Calculated properties

AgAuPt2 in R-3m; r²SCAN; plasma frequency ω_p: 7.00 eV; root mean square (RMS) electron velocity on the Fermi surface: 8.53 ×10⁵ m/s; product of resistivity and mean free path: 8.72 ×10⁻¹⁶ Ω m²; lowest plasma frequency ω_p: 5.47 eV; ω_p,max: 7.65 eV; ρλ along the most favorable axis: 7.23 ×10⁻¹⁶ Ω m²